formula; case; functional; remark; lower limit of log10 of the uptake rate on oxidized Co over that on SiO2 at 150 °C; upper limit of the base-10 logarithm of the uptake rate on oxidised cobalt relative to SiO2 at 150 °C
wurtzite CoO(0001) with 5.7 bridging OH per nm² (a model of cobalt's native oxide) versus amorphous SiO2 with 4.1 OH per nm²; "initial uptake of tricarbonyl(trimethylenemethane)ruthenium after the inhibitor acetic acid (100 Pa; a full layer wherever it stays), precursor gas at 10 Pa"; transition-state theory on rev-vdW-DF2//r2SCAN+rVV10 (no better than guessing on published processes); "this method missed its lab check on sticking probabilities; first steps on ideal surfaces, not a film's selectivity; one patch of a glass that a learned potential made; the limits are for a further step that takes 1 s or no time; the reference surface relaxed to a lower form; the slab has a lower form; this approach missed its lab check on selectivity; this method nearly closes the oxide's gap; uptake on SiO2 may be too high; uptake on oxidised Co may be too high"; -6.7; -5.4